Calculated properties

Formula & Space group & Functional & Remark & Calculated VBM–CBM gap [eV] \\
\hline
Rb2PrCl5 & Pnma & HSE & 4f levels left out & 6.16 \\